Simulation summary

[GLLB-SC] SrPdF₆ (space group R-3, no. 148) (remark: doubtful): electron effective mass = 5.65 m_e
[rVV10] ZrTiS₆ (space group P-1, no. 2): electron effective mass = 0.95 m_e
[SOGGA11] C₁₀H₆O₆ (space group C2/c, no. 15), at 3 GPa: electron effective mass = 2.98 m_e
[DFT-PBEsol] IrNTe (space group P2₁/c, no. 14) (remark: doubtful: two programs disagree under PBEsol): electron effective mass = 0.67 m_e
[DFT-PBEsol] Ba₂SnTe₃ (space group C2/c, no. 15), at 4.5 GPa (remark: doubtful): electron effective mass = 0.45 m_e
[DFT-PBEsol] Cs₄Pb₄I₃Cl₉ (space group Pm, no. 6), +3% biaxial strain in the (100) plane, other dimensions held: electron effective mass = 0.83 m_e
[DFT-PBEsol] GaBiV₂O₈ (space group P-1, no. 2): electron effective mass = 2.03 m_e
[PBEsol+D3] C₇H₉NO₂S (space group P1, no. 1), at 2 GPa: electron effective mass = 2.10 m_e